Simulation summary

Within HSE06 hybrid DFT, O vacancy decorated with 2 H atoms near the amorphous HfO2/amorphous InGaZnO4 interface (0.0 Å into the amorphous HfO2 from interface 1) (remark: one site in one model; the passivant doesn't stay bonded at the defect; the defect moves or rebonds away from this site; this method missed its lab check) is found to have an isotropic In-115 hyperfine coupling of the atom with the most spin (charge state +3) of 8923.0 MHz.
Sb substituting for Si at the Σ5 (210)[001] symmetric tilt grain boundary in fluorite NiSi2 (one solute atom per 1.30 nm²) was studied in DFT (PBEsol) (remark: not checked against measurements; the cut leaves faces that lie above the crystal's plain ones), where its Rice-Wang change in the work of separation per solute atom (negative if embrittling) (solute at its most stable site on either fracture surface) equals -1.21 eV.
Within HSE06 hybrid DFT, Mo on Hf's site in monoclinic HfO2 (space group P21/c) (net spin 1 μB at charge -3 and 0 μB at charge -4, in a metastable form at charge -3) (remark: one charge is never the lowest (negative U); the host also self-traps holes; such values missed their lab check) is found to have an emission width at 0 K (hole capture at charge -4) of 0.47 eV.
Within optB88-vdW//r2SCAN+rVV10, the reaction MoCl5 → MoCl4* + Cl* on a-WO3 with 4.1 OH/nm² (W native oxide model) (1.46 nm² cell) (remark: r2SCAN+rVV10 missed its lab check on barriers; one patch of a glass that a learned potential made; the saddle may be that of another motion) is found to have an activation barrier (from the adsorbed state) of 0.63 eV and a transition-state energy (relative to the separated reactants) of -0.82 eV.